When a Bi dopant on a Ni site (Bi_{Ni}) in AlNi (space group Pm-3m, cubic) is calculated with r2SCAN, the Bader charge of Bi is -1.22 e, the magnetic moment of Bi is 0 μB, the relaxation volume is 20.8 Å³, the shortest Bi-Al distance is 2.72 Å and the shortest Bi-Ni distance is 2.87 Å.
When a complex of a substitutional Bi impurity and a substitutional In impurity (Bi_{Ge}–In_{Ge}) in alpha-Ge (at the measured lattice, charge 0, atom: Bi with 3 Ge at 2.67 Å and 1 In at 2.81 Å, part of the defect) is calculated with r2SCAN, the Bader charge of Bi (ground state) is -0.06 e.
When Bi2O2Se (space group I4/mmm) (anti-ThCr2Si2-type structure) is calculated with r2SCAN, the Bader charge of Bi (on the site beside 4 O) is 1.76 e, the Bader charge of O (on the site beside 4 Bi and 4 O) is -1.23 e and the Bader charge of Se (on the site beside 8 Bi and 8 O and 4 Se) is -1.05 e.
When Bi diffusing by the vacancy mechanism in Al2Pt (space group Fm-3m, cubic) (on Al's site, paired with a vacancy of Al) is calculated with r2SCAN, the Bader charge of Bi (in the lowest state) is 0.32 e, the magnetic moment of Bi (in the lowest state) is 0 μB, the relaxation volume (in the lowest state) is 7.8 Å³, the shortest Bi-Pt distance (in the lowest state) is 2.69 Å and the shortest Bi-Al distance (in the lowest state) is 3.03 Å.
When Bi diffusing by the vacancy mechanism in TiB2 (space group P6/mmm, hexagonal) (on Ti's site, paired with a vacancy of Ti) is calculated with r2SCAN, the Bader charge of Bi (at the transition state) is 0.75 e, the magnetic moment of Bi (at the transition state) is 0 μB, the relaxation volume (at the transition state) is 17.1 Å³, the shortest Bi-B distance (at the transition state) is 2.39 Å and the shortest Bi-Ti distance (at the transition state) is 2.54 Å.
When a Bi dopant on a Mo site (Bi_{Mo}) in AlMo3 (space group Pm-3n, cubic) is calculated with r2SCAN, the Bader charge of Bi is -0.61 e, the magnetic moment of Bi is 0 μB, the relaxation volume is 10.8 Å³, the shortest Bi-Mo distance is 2.62 Å and the shortest Bi-Al distance is 2.86 Å.